First-principles data

When a pair of neutral K and Re atoms in vacuum (lowest electronic state found, head-on collision, by centre-of-mass energy) is calculated with scalar-relativistic MP2 (remark: not checked against measurements; lacks spin-orbit coupling, which matters here; less sure, as one determinant describes the pair poorly), the closest-approach distance at 1 eV is 2.622 angstrom. We ran scalar-relativistic Hartree-Fock on a pair of neutral Cr and Xe atoms in vacuum (lowest electronic state found, head-on collision, by centre-of-mass energy) (remark: not checked against measurements) and found that its closest-approach distance at 1000 eV is 0.621 angstrom and its closest-approach distance at 3000 eV is 0.4407 angstrom. When a pair of neutral Kr and Ta atoms in vacuum (lowest electronic state found, head-on collision, by centre-of-mass energy) is calculated with scalar-relativistic CCSD(T) (remark: not checked against measurements), the closest-approach distance at 300 eV is 0.929 angstrom and the closest-approach distance at 1000 eV is 0.683 angstrom. We ran scalar-relativistic r2SCAN on a pair of neutral Y and Pd atoms in vacuum (lowest electronic state found, head-on collision, by centre-of-mass energy) (remark: not checked against measurements) and found that its closest-approach distance at 1 eV is 1.764 angstrom, its closest-approach distance at 3 eV is 1.699 angstrom, its closest-approach distance at 10 eV is 1.560 angstrom, its closest-approach distance at 30 eV is 1.373 angstrom, its closest-approach distance at 100 eV is 1.130 angstrom and its closest-approach distance at 300 eV is 0.910 angstrom. When a pair of neutral W and Re atoms in vacuum (lowest electronic state found, head-on collision, by centre-of-mass energy) is calculated with scalar-relativistic r2SCAN (remark: not checked against measurements; lacks spin-orbit coupling, which matters here), the closest-approach distance at 1 eV is 1.698 angstrom, the closest-approach distance at 3 eV is 1.653 angstrom, the closest-approach distance at 10 eV is 1.549 angstrom, the closest-approach distance at 30 eV is 1.399 angstrom and the closest-approach distance at 100 eV is 1.189 angstrom. We ran scalar-relativistic MP2 on a pair of neutral K and Kr atoms in vacuum (lowest electronic state found, head-on collision, by centre-of-mass energy) (remark: not checked against measurements) and found that its closest-approach distance at 1000 eV is 0.542 angstrom. We ran scalar-relativistic PBE0 on an isolated pair of neutral B and Rh atoms (lowest electronic state found, head-on collision, by centre-of-mass energy) (remark: not checked against measurements) and found that its closest-approach distance at 1000 eV is 0.3823 angstrom and its closest-approach distance at 3000 eV is 0.2428 angstrom. When an isolated pair of neutral Ne and Cd atoms (lowest electronic state found, head-on collision, by centre-of-mass energy) is calculated with scalar-relativistic r2SCAN (remark: not checked against measurements), the closest-approach distance at 1 eV is 2.101 angstrom, the closest-approach distance at 3 eV is 1.793 angstrom, the closest-approach distance at 10 eV is 1.491 angstrom, the closest-approach distance at 30 eV is 1.239 angstrom, the closest-approach distance at 100 eV is 0.963 angstrom and the closest-approach distance at 300 eV is 0.714 angstrom. When a pair of neutral V and As atoms in vacuum (lowest electronic state found, head-on collision, by centre-of-mass energy) is calculated with scalar-relativistic Hartree-Fock (remark: not checked against measurements), the closest-approach distance at 3000 eV is 0.3781 angstrom. We ran scalar-relativistic MP2 on an isolated pair of neutral Sn and Ba atoms (lowest electronic state found, head-on collision, by centre-of-mass energy) (remark: not checked against measurements) and found that its closest-approach distance at 1000 eV is 0.744 angstrom and its closest-approach distance at 3000 eV is 0.535 angstrom. We ran scalar-relativistic CCSD(T) on a pair of neutral K and Ga atoms in vacuum (lowest electronic state found, head-on collision, by centre-of-mass energy) (remark: not checked against measurements) and found that its closest-approach distance at 1 eV is 2.291 angstrom, its closest-approach distance at 3 eV is 1.994 angstrom, its closest-approach distance at 10 eV is 1.621 angstrom, its closest-approach distance at 30 eV is 1.306 angstrom, its closest-approach distance at 100 eV is 0.992 angstrom and its closest-approach distance at 300 eV is 0.731 angstrom. When an isolated pair of neutral Y and Ba atoms (lowest electronic state found, head-on collision, by centre-of-mass energy) is calculated with scalar-relativistic PBE0 (remark: not checked against measurements), the closest-approach distance at 1000 eV is 0.706 angstrom and the closest-approach distance at 3000 eV is 0.503 angstrom. We ran scalar-relativistic Hartree-Fock on an isolated pair of neutral Ca and Cd atoms (lowest electronic state found, head-on collision, by centre-of-mass energy) (remark: not checked against measurements) and found that its closest-approach distance at 1000 eV is 0.598 angstrom and its closest-approach distance at 3000 eV is 0.4063 angstrom. When an isolated pair of neutral B and F atoms (lowest electronic state found, head-on collision, by centre-of-mass energy) is calculated with scalar-relativistic PBE0 (remark: not checked against measurements), the closest-approach distance at 1 eV is 0.896 angstrom, the closest-approach distance at 3 eV is 0.872 angstrom, the closest-approach distance at 10 eV is 0.808 angstrom, the closest-approach distance at 30 eV is 0.705 angstrom, the closest-approach distance at 100 eV is 0.548 angstrom and the closest-approach distance at 300 eV is 0.3755 angstrom. When a pair of neutral P and Zr atoms in vacuum (lowest electronic state found, head-on collision, by centre-of-mass energy) is calculated with scalar-relativistic MP2 (remark: not checked against measurements), the closest-approach distance at 1000 eV is 0.525 angstrom and the closest-approach distance at 3000 eV is 0.3518 angstrom. We ran scalar-relativistic MP2 on a pair of neutral Nb and La atoms in vacuum (lowest electronic state found, head-on collision, by centre-of-mass energy) (remark: not checked against measurements; less sure, as one determinant describes the pair poorly; far from CCSD(T), as second order isn't enough) and found that its closest-approach distance at 1 eV is 1.828 angstrom.